Computed values

Compound	Symmetry	Case	Theory	Remark	Result
zinc-blende InP	F-43m	B on In's site next to interstitial H, charge 0, spin 1/2, about C3v symmetry, nucleus: B with 1 H at 1.27 Å and 3 P at 2.04 Å, part of the defect, 3.21 Å from the atom with the most spin	r2SCAN on HSE06 geometries	this charge is never the stable one	boron-11 quadrupole coupling constant (QCC) -0.90 MHz; N↑ − N↓ in the atom's Voronoi cell 0.139 electrons
alpha-quartz SiO$_2$	#154	aluminum–copper defect pair ($\mathrm{Al_{Si}}$–$\mathrm{Cu_{i}}$), charge +1, C1 symmetry, local vibrational mode: the 2nd highest of 2, mostly of atoms other than the defect's Al, in a phonon gap	r²SCAN	may lie within the host's longitudinal optical band	kinetic energy distribution (KED) fraction for the more strongly contributing of 2 O atoms located 1.81 Å from the defect Al 0.38; proportion of the vibrational mode's kinetic energy carried by an O neighbour 1.81 Å away from the Al of the defect (lesser share of 2 such neighbours) 0.27; mode kinetic energy fraction on the larger contributor of 2 nearby Si atoms 0.16; squared amplitude of the normalized mass-weighted eigenvector on a nearby Si atom (smaller value of 2 such atoms) 0.11
gaseous NiF(iPr-amd)	-	name: (N,N'-diisopropylacetamidinato)fluoronickel	binary-encounter-Bethe (BEB) theory on G0W0 levels//ωB97X-D3(BJ)	not checked against measurements	peak electron-impact TICS 29.9 Å²; electron impact energy at maximum σ$_{ion}$ 86 eV
amorphous In-Ga-O with In:Ga = 3:1	-	O atom (bonded to 4 In; 3.57 Å from the defect) at an O vacancy holding one H (charge +1; as H on metal; the missing O was bonded to 3 In and 1 Ga; nearest metals In at 2.0 Å, In at 2.4 Å, Ga at 2.5 Å, In at 2.6 Å and In at 2.8 Å)	HSE06 on r2SCAN geometries	such values missed their lab check; a learned potential made the glass; includes a lasting rearrangement of the glass	¹⁷O quadrupolar coupling constant C_Q 1.26 MHz
gaseous CuCl(OH2)	-	name: aquachlorocopper	G0W0@ωB97X-D3(BJ)//ωB97X-D3(BJ)	not checked against measurements	IE of occupied level 1, numbered from the top with degenerate levels merged 9.1 eV; IE of occupied level 2, numbered from the top with degenerate levels merged 9.2 eV; IE of occupied level 3, numbered from the top with degenerate levels merged 10.2 eV; IE of occupied level 4, numbered from the top with degenerate levels merged 10.8 eV; IE of occupied level 5, numbered from the top with degenerate levels merged 11.4 eV; IE of occupied level 6, numbered from the top with degenerate levels merged 15.7 eV
Si(111)(2×2) + 11.7 Br/nm², adsorbed on the bare adatom–rest-atom surface	-	cell area 1.53 nm²	HSE06//r2SCAN+rVV10	a rebuilt layer, which a real surface needn't reach; r2SCAN+rVV10 missed its lab check on level shifts; this coverage is unstable against its neighbours, or a lower structure was missed	shift of the vacuum level from the unmodified surface, relative to the potential deep in the slab 0.89 eV
4-layer GaS slab in the AbbA/CaaC/AbbA/BaaB stacking order	-	stacking written from the bottom layer up, anion sites capitalized	optB86b-vdW	not checked against measurements	atom-averaged electrostatic potential of layer 2 minus that of layer 1 (counting from the bottom) 22.5 mV; atom-averaged electrostatic potential of layer 3 minus that of layer 2 (counting from the bottom) -15.3 mV; atom-averaged electrostatic potential of layer 4 minus that of layer 3 (counting from the bottom) -6.9 mV
bare Al(111)	-	ordered monolayer of the sulfonic acid C18H38O3S (R-SO3H → RSO3* + ½ H2, R = octadecyl), 4.15 molecules per nm², 2 per cell	rev-vdW-DF2	this kind of calculation missed its lab check; such tilts were far too large	average angle between the molecular tails and the surface normal 43 °
CoCl2(10-14)	-	reaction Co* + 2 Cl* + 2 N2H4(g) → Co vacancy + CoCl2(N2H4)2(g) at a top Co atom (originally bonded to 5 Cl), 1.49 nm² cell	rev-vdW-DF2//r2SCAN+rVV10	not checked against measurements; another spin state is close in energy; its electronic state is in doubt	overall energy of reaction per atom etched -0.22 eV
TiSi	Pnma	Bi on Si's site, rich limits set by the pure elements or spontaneous vacancies, ignoring other compounds	PBEsol on r2SCAN geometries	not checked against measurements	Bi impurity formation energy in the Ti-rich limit, referenced to bulk Bi 1.61 eV; Bi impurity formation energy in the Si-rich limit, referenced to bulk Bi 3.32 eV
Hf-site Mg near the a-HfO$_2$/a-SiO$_2$ interface	-	0.2 Å into amorphous SiO$_2$ from interface 2, site bonded to 7 O, E$_F$ at the VBM of amorphous HfO$_2$, vs hcp Mg and hcp Hf	r²SCAN	one site in one model; includes a wider rearrangement of the stack; not converged with the cell's size; not checked against measurements	formation energy (q = 0) 6.11 eV
rhombohedral perovskite LaAlO$_3$	-	hafnium–vacancy defect pair (HfAl–VO), charge state +1	r²SCAN	such values missed their lab check, which had only other elements	Al 2p initial-state CLS (binding-energy scale, perfect-crystal reference) of one atom at a distance of 2.8 Å from the defect centre 0.17 eV; average initial-state La 3d core-level shift (CLS, binding-energy scale) from pristine bulk for 2 atoms in the shell 2.9 Å from the defect center, lower in value of the shell's 2 environments -0.07 eV; initial-state chemical shift of the lanthanum 3d binding energy, referenced to the perfect lattice, for the atom with the higher value of 2 distinct kinds lying 2.9 Å from the centre of the defect -0.01 eV; La 3d initial-state CLS (binding-energy scale, perfect-crystal reference) of one atom at a distance of 3.0 Å from the defect centre -0.06 eV; initial-state La 3d core-level binding-energy shift relative to the perfect crystal, averaged over 2 atoms 4.0 Å from the defect center 0.22 eV
amorphous In-Ga oxide (In:Ga = 1:5)	-	O atom (bonded to 1 In and 2 Ga at 1.83 to 2.16 Å), defect-free, quenched sample 4	r²SCAN	such values missed their lab check; a learned potential made the glass; the sign means little, as η is near 1	¹⁷O quadrupolar coupling constant C_Q 3.52 MHz; EFG asymmetry parameter η 0.98
amorphous-phase GeSe$_2$	-	one HF molecule, closest guest–host pair H···Se at 2.05 Å, in one cell's bottleneck centred 2.07 Å from the nearest atom of the glass without the guest	transition-state theory on r2SCAN+rVV10	not checked against measurements; a learned potential made the glass; may hold only below about 10^4 Pa; a lower path may be missing; uncertain by an order of magnitude or more; a real film may be far more permeable	log10 of that cell's dilute-gas permeability in mol/(m s Pa) at 25 °C -17.6
single N atom inserted into amorphous Ru$_{80}$P$_{20}$	-	one cell, most stable site, distances to neighboring Ru atoms 1.94, 1.97, 2.00 and 2.02 Å, without ZPE correction	r²SCAN	not checked against measurements; a learned potential made the glass	energy change per atom on dissolving from N$_2$ gas into the most stable site 0.35 eV
the gas-phase dissociation SbH2(NEt2)⁻ → SbH(NEt2) + H⁻	-	-	ωB97M-V//ωB97X-D3(BJ)	not checked against measurements; the ion is at best metastable	D(0 K) 1.62 eV
aqueous deprotonation step [AsO$_2$(H$_3$SiO$_4$)(OH)]⁻ → [AsO$_3$(H$_3$SiO$_4$)]²⁻ + H⁺	-	ligand, in any protonation state: silicate	r2SCAN-D4/SMD//B3LYP-D4 with no outer waters and a literature proton hydration energy	the same calculation in ωB97M-V/SMD missed its lab check; the method's mean absolute error on like measurements is 4.0 log units	acid dissociation constant (pKa) at 25 °C 11.9
a single Pt adatom on Mo(110) under 3% of biaxial tension	-	-	r2SCAN+rVV10	-	distance to the closest Mo atom at the energetically most favorable site 2.52 Å; height h at the preferred adsorption site, above the top atom of the clean surface 1.81 Å; Bader charge in the most favourable adsorption site -0.85 e; abs(m$_s$) of the adatom from Hirshfeld partitioning, lowest-energy adsorption site 0.00 μ_B
CH$_2$CHCH$_2$ adsorbed on Si-terminated IrSi(011) (axes b < a < c) precovered with 15.3 Si per nm²	-	A = 1.57 nm²	optB88-vdW//rev-vdW-DF2	the same calculation in rev-vdW-DF2 missed its lab check on clean surfaces; the surface itself rearranges; an adsorbed state may be short-lived; the layer is metastable	formation energy referenced to gas-phase CH$_4$ and H$_2$ 1.72 eV; adsorption energy penalty vs. the clean surface (positive = weaker binding) -0.22 eV
the reaction Si2Cl6* → 2 SiCl3* on Si-terminated PtSi(011) (axes b < a < c) precovered with 17.7 Pt per nm²	-	1.58 nm² cell	harmonic transition-state theory on r2SCAN+rVV10//rev-vdW-DF2	the same calculation in rev-vdW-DF2 missed its lab check on clean surfaces' barriers; a lower path, on which other bonds change too, may exist; only an estimate, as no saddle converged; may be too fast, as any rise to the separated fragments isn't counted	log10(k$_f$/s⁻¹) at 200 °C 6.1; log10(k$_f$/s⁻¹) at 300 °C 7.4; log10(k$_f$/s⁻¹) at 400 °C 8.2; base-10 logarithm of the reactive sticking coefficient at 300 °C -1.1
amorphous phase of In-Ga-Zn-O with 2:1:1 cation stoichiometry	-	Zn atom (bonded to 4 O; 3.37 Å from the defect) at an O vacancy with one H 2.2 Å away (charge -1; as H on metal; the missing O was bonded to 1 In and 2 Ga; the metals nearest to the vacant site are Ga at 1.0 Å, Ga at 1.8 Å, In at 2.7 Å, In at 3.0 Å and Zn at 3.4 Å)	HSE06 on r2SCAN geometries	such values missed their lab check; a learned potential made the glass; metals trap two of the electrons, and in HSE06 such forms are almost never as stable as charge +1	nuclear quadrupole coupling constant C_Q of ⁶⁷Zn -11.3 MHz
water-induced Si–O bond rupture facilitated by aqueous H$_3$PO$_4$ in the organosilicate low-k model compound Si(CH$_3$)F$_2$-OSiH$_3$	-	3 extra explicit H2O, [etchant] = 1 M, associative pathway	r2SCAN-D4/SMD//B3LYP-D4	this method missed its lab check	Gibbs free energy of activation ΔG‡ at 25 °C for the greatest climb from the reactants or any previously reached minimum 54.1 kJ/mol; log10 of the reaction rate per bond in 1/s from the Eyring equation at 25 °C with 1 M etchant 3.3
a 6-atom Ru cluster on bare rutile TiO2(110)	-	lowest form found, unreacted with the surface	HSE06+D3(BJ)//r2SCAN+rVV10	the same calculation in r2SCAN+rVV10 missed its lab check; the intact adatom is only metastable; depends on the slab's thickness	energy per atom to break the cluster up completely into isolated adatoms on the surface 1.39 eV
Ru	P63/mmc	C-S pair (interstitial C and S on Ru's site), 96-site supercell, 4.73 Å apart, sharing no host neighbours, C beside 6 Ru	RPBE on rescaled r2SCAN geometries	not checked against measurements; the interaction reaches far, so further shells and periodic images may matter	binding energy (positive for attraction) 0.175 eV